{"formula": "Co4 Fe6 Ni1 Pd1", "sg": "P2/m, monoclinic", "xc": "GGA-PBEsol", "density of states within about 0.4 eV of the Fermi energy [states/eV per atom]": 0.964, "spin polarization around the Fermi energy [%]": -65.76, "largest local magnetic moment (spin contribution) [μ_B]": 2.788}
{"formula": "Mg3 Pd1 Pt1(110) slab", "sg": "Cmcm, orthorhombic", "case": "8.8 Å thick", "xc": "HSE", "density of states within about 0.2 eV of the Fermi energy [states/eV per atom]": 0.288}
{"formula": "ZrMoO4", "sg": "Cmmm", "case": "neutral Zr vacancy, 24-atom cell, from the pure elements", "xc": "r²SCAN", "E_form [eV]": 7.36}
{"formula": "R-Nb2O5", "sg": "C2/m", "case": "(010) surface, 3.8 Å film", "xc": "GGA-PBEsol", "conduction band minimum below the vacuum level [eV]": 4.06, "measured": "Nb2O5 (phase not stated): electron affinity 4.25 eV"}
{"formula": "Cd3 Mg2 S4 Te1(112̄0) slab", "sg": "R3m, rhombohedral", "case": "6.3 Å thick", "xc": "GGA-PBEsol", "computed minimum direct energy gap [eV]": 1.882}
{"formula": "Cs1 La2 O4 Rb1(112̄0) slab", "sg": "P6̄m2, hexagonal", "case": "7.4 Å thick", "xc": "GGA-PBEsol", "surface formation energy [J/m^2]": 0.62}
{"formula": "Cu5 Ni1(010) slab", "sg": "Amm2, orthorhombic", "case": "7.5 Å thick", "xc": "GGA-PBEsol", "surface formation energy [J/m^2]": 2.05}
{"formula": "Ti2W2C3", "sg": "C2/m", "case": "(001) surface, 5.1 Å film", "xc": "GGA-PBEsol", "surface formation energy [J/m^2]": 2.97}
{"formula": "Al1 Gd1 Ni1(101̄0) slab", "sg": "P6̄2m, hexagonal", "case": "17.7 Å thick", "xc": "GGA-PBEsol", "surface formation energy [J/m^2]": 1.58}
{"formula": "C2 Cu1 N3", "sg": "Cmcm, orthorhombic", "case": "Sn at the Cu position, 1 out of 6", "xc": "r2SCAN+D3(BJ)", "substitution energy E_sub [eV]": 1.44}
{"formula": "Cl6 Ge1 K1 V1(112̄0) slab", "sg": "P312, trigonal", "case": "6.5 Å thick", "xc": "TASK", "total magnetic moment per atom [Bohr magnetons per atom]": 0.22}
{"formula": "Al1 N5 Sc2 Y2", "sg": "C2/m, monoclinic", "xc": "r²SCAN", "lattice constant a [Å]": 10.75, "b-axis lattice constant [Å]": 3.219, "c [Å]": 7.974, "density ρ [g cm⁻³]": 4.986, "average distance from each atom to its closest neighbor [Å]": 2.223, "angle β between the conventional lattice vectors a and c [degrees]": 118.3}
{"formula": "Cu2 Si2 Zr1(100) slab", "sg": "I4/mmm, tetragonal", "case": "11.2 Å thick", "xc": "r²SCAN", "density of states within about 0.2 eV of the Fermi energy [states/eV per atom]": 0.423}
{"formula": "Mg1 Pd1 Zr1", "sg": "P31m, trigonal", "case": "neutral vacancy on the Mg sublattice, simulation box of 27 atoms", "xc": "r2SCAN+SOC", "density of states within about 0.4 eV of the Fermi energy [states/eV per atom]": 0.733}
{"formula": "Pb6 S1 Se2 Te3", "sg": "P1, triclinic", "case": "As at the Te position (site 2 of 3), 1 out of 6", "xc": "HSE", "computed largest energy gap near the Fermi level [eV]": 0.531, "computed energy gap between occupied and unoccupied states [eV]": 0.000}
{"formula": "LaNiO3", "sg": "R-3c", "case": "V substituting for Ni, 1 in 8", "xc": "PBEsol+DMFT", "largest paramagnetic-state d-shell local moment at long times [μ_B]": 1.591, "largest unscreened (instantaneous) d-shell local moment [μ_B]": 1.741}